Computed values

At the r2SCAN+rVV10 level, Ba12Pd5Ag in C2/m, no. 12 shows an average volume of barium atoms by Bader partitioning of 46.9 Å³, an average volume of palladium atoms by Bader partitioning of 43.2 Å³ and an average volume of silver atoms by Bader partitioning of 47.2 Å³.

According to DFT-r2SCAN, La2Pd4GaGe3 in P-4m2, no. 115 has an average volume of lanthanum atoms by Bader partitioning of 21.7 Å³, an average volume of palladium atoms by Bader partitioning of 20.4 Å³, an average volume of gallium atoms by Bader partitioning of 15.7 Å³ and an average volume of germanium atoms by Bader partitioning of 17.9 Å³.

At the DFT-r2SCAN level, La3Rh2Pd2Ge4 in Immm, no. 71 shows an average volume of lanthanum atoms by Bader partitioning of 21.7 Å³, an average volume of rhodium atoms by Bader partitioning of 19.2 Å³, an average volume of palladium atoms by Bader partitioning of 23.4 Å³ and an average volume of germanium atoms by Bader partitioning of 19.8 Å³.

According to DFT-r2SCAN, Ba6RhPdAg2 in P2_1/c, no. 14 has an average volume of barium atoms by Bader partitioning of 36.1 Å³, an average volume of rhodium atoms by Bader partitioning of 40.7 Å³, an average volume of palladium atoms by Bader partitioning of 42.0 Å³ and an average volume of silver atoms by Bader partitioning of 50.5 Å³.

According to r2SCAN+U+rVV10, V3SeBr7 in Cm, no. 8 has an average volume of vanadium atoms by Bader partitioning of 10.4 Å³, an average volume of selenium atoms by Bader partitioning of 30.5 Å³ and an average volume of bromine atoms by Bader partitioning of 32.1 Å³.

According to DFT-r2SCAN, Ti2ZnC MAX phase has an average volume of titanium atoms by Bader partitioning of 10.1 Å³, an average volume of zinc atoms by Bader partitioning of 21.6 Å³ and an average volume of carbon atoms by Bader partitioning of 13.0 Å³.

According to DFT-r2SCAN, NbCuGe in I4/mmm, no. 139 has an average volume of niobium atoms by Bader partitioning of 15.2 Å³, an average volume of copper atoms by Bader partitioning of 12.0 Å³ and an average volume of germanium atoms by Bader partitioning of 17.0 Å³.

At the DFT-r2SCAN level, NbNiPd in Cmcm, no. 63 shows an average volume of niobium atoms by Bader partitioning of 13.4 Å³, an average volume of nickel atoms by Bader partitioning of 13.0 Å³ and an average volume of palladium atoms by Bader partitioning of 16.1 Å³.